Calculated properties

Task: estimate the r2SCAN meta-GGA result for TiNbCo2Cu2 (P-3m1).
Answer: density of states within about 0.4 eV of the Fermi level 0.912 states/eV per atom

Task: estimate the HSE12s result for rock-salt HgSe.
Answer: density of states within about 0.4 eV of the Fermi level 0.360 states/eV per atom

Task: estimate the AM05 result for Sc3LaAs2P2 (Cmmm, No. 65) (1/1 SL).
Answer: density of states within about 0.4 eV of the Fermi level 0.163 states/eV per atom

Q: What does r2SCAN meta-GGA give for LaWN2 (P4/mmm)?
A: The density of states within about 0.4 eV of the Fermi level is 0.319 states/eV per atom.

Task: estimate the r2SCAN meta-GGA result for In6AuAgLa2 (P4mm, No. 99) (2/2 SL) (remark: doubtful: differences from other cells or methods may come from unequal k-meshes, smearings or other settings).
Answer: density of states within about 0.4 eV of the Fermi level 0.327 states/eV per atom

Task: estimate the r2SCAN+SOC result for Nb2MgC (R-3m, No. 166).
Answer: density of states within about 0.4 eV of the Fermi level 0.544 states/eV per atom

Task: estimate the PBEsol+SOC result for AlCu2Ti (P4/mmm, No. 123).
Answer: density of states within about 0.4 eV of the Fermi level 0.634 states/eV per atom, largest spin moment on one atom 0.477 μB and largest orbital moment on one atom, in size 0.003 μB

Q: What does DFT (PBEsol) give for Ir2Ru4Zr3Hf3 (P4/mmm, No. 123) (1/1 SL)?
A: The density of states within about 0.4 eV of the Fermi level is 0.584 states/eV per atom, the shear modulus (Hill average) is 74.43 GPa, the Young's modulus (Hill average) is 199.5 GPa, the elastic constant C11 is 312.3 GPa, the elastic constant C12 is 159.8 GPa and the elastic constant C13 is 148.3 GPa.

Task: estimate the HSE06 hybrid DFT result for PtNiMo2 (Pmm2, No. 25) (1/1 SL).
Answer: density of states within about 0.4 eV of the Fermi level 0.511 states/eV per atom

Task: estimate the DFT (PBEsol) result for AlNiMg2 (P6_3/mmc, No. 194).
Answer: density of states within about 0.4 eV of the Fermi level 0.367 states/eV per atom

Q: What does TASK give for A15 Mo3Si (Pm-3n, No. 223)?
A: The density of states within about 0.4 eV of the Fermi level is 0.440 states/eV per atom.

Q: What does DFT (PBEsol) give for D0a TiCu3?
A: The density of states within about 0.4 eV of the Fermi level is 0.585 states/eV per atom.